{"formula": "Ba6TeS5", "sg": "C2/m, no. 12", "xc": "r2SCAN+rVV10", "highest phonon frequency [cm-1]": 251, "highest longitudinal phonon frequency at gamma [cm-1]": 251, "mean phonon frequency [cm-1]": 122, "Debye temperature of the mean phonon frequency [K]": 235, "widest phonon gap [cm-1]": 0, "zero point energy [meV/atom]": 22.7}